Simulation summary

formula	space group	functional	remark	excess enthalpy over a mechanical mixture of Pnnm SiN and Pnnm GeN [meV/atom]
SiGeN₂	Pmn2₁, no. 31	LDA	doubtful: it includes the strain energy of another functional's geometry	-18.56